Calculations on BaLaMnF$_{7}$ in P2$_{1}$/c with r2SCAN+U yield a formation enthalpy of -3.9 eV atom⁻¹.

In experiments on CrO2 (P42/mnm), the formation enthalpy is -598 kJ/mol (298 K). With r2SCAN+U, we obtain for CrO$_{2}$ in I$\bar{4}$2d a formation enthalpy of -1.8 eV atom⁻¹.

Calculations on YSi$_{5}$ in I4/mmm with DFT (r2SCAN) yield a formation enthalpy of -0.1 eV atom⁻¹.

With DFT (r2SCAN), we obtain for CaMg$_{5}$Bi$_{3}$ in P$\bar{3}$m1 a formation enthalpy of -0.4 eV atom⁻¹.

Calculations on FeHfNS$_{2}$ in R$\bar{3}$m with r2SCAN+rVV10 yield a formation enthalpy of -1.2 eV atom⁻¹.

Calculations on Mg3FeInN4 in C2221 with DFT (r2SCAN) yield a formation enthalpy of -0.4 eV atom⁻¹.

With DFT-LDA, we obtain for FePd$_{2}$Be$_{3}$ in P4/mmm a formation enthalpy of -0.5 eV atom⁻¹.

With r2SCAN+rVV10, we obtain for Pd$_{2}$Se$_{3}$ in C2/c (non-spin-polarized) a formation enthalpy of -0.3 eV atom⁻¹.

Calculations on Hf2Nb2Cu3 in P6/mmm (no spin) with DFT (r2SCAN) yield a formation enthalpy of -0.1 eV atom⁻¹.

Calculations on AlP$_{3}$O$_{6}$N$_{2}$ in C2 with r2SCAN+rVV10 yield a formation enthalpy of -2.1 eV atom⁻¹.

With r2SCAN+rVV10, we obtain for CuMgNiCoSe$_{4}$ in P3m1 a formation enthalpy of -0.5 eV atom⁻¹.

With hybrid DFT (HSE06), we obtain for GeTcO4 in P21/c a formation enthalpy of -1.6 eV atom⁻¹.